Simulation summary

| compound | space group | case | functional | lattice strain perpendicular to the (0001) planes [%] |
|---|---|---|---|---|
| In3GaTeSe3 | #156 | +2.4% (0001) biaxial strain | PBE+D3(BJ) | -1.998 |
| Fe2Co4PbSi | #166 | +1% (0001) biaxial strain | DFT (PBE) | -1.222 |
| CdMnO2 | #166 | -2.4% (0001) biaxial strain | DFT (PBE) | 2.502 |
| CsRbMg2Cl6 | #187 | -2% (0001) biaxial strain | DFT (PBE) | 0.326 |
| TiNb3Ru8Al4 | #166 | +1.2% (0001) biaxial strain | DFT (PBEsol) | -0.961 |
| Fe3SnSi | #160 | +2% (0001) biaxial strain | DFT (PBE) | -1.090 |
| boron nitride (BN) | #187 | +4.5% (0001) biaxial strain | r2SCAN+rVV10 | 0.100 |
| Mg2ZnO3 | P3m1 | -1.6% biaxial strain in the (0001) plane | DFT-LDA | 1.921 |
| Cd4Ca4As3PCl4 | #187 | +1% (0001) biaxial strain | DFT (PBE) | -0.241 |
| TaNbAl10 | P312 | +2.25% biaxial strain in the (0001) plane | DFT (PBE) | -1.792 |
| W4SSe7 | #156 | +1.6% (0001) biaxial strain | rev-vdW-DF2 | -0.719 |
| Co4GeSi3 | #146 | +3% (0001) biaxial strain | DFT (PBEsol) | -2.110 |